Calculated properties

Crystal, Symmetry, Case, Functional, Remark, Double acceptor level (−2/−1) above Ev [eV], Double acceptor level (−2/−1) below Ec [eV]
diamond cubic Si, Fd-3m, "S_Si–Pt_Si complex, M_tot = 1 μ_B at q = -1, M_tot = 0 μ_B at q = -2, metastable state at q = -1", DD-r2SCAN, it has rearranged away from the named sites; one charge is never the lowest (negative U), 0.36, 0.79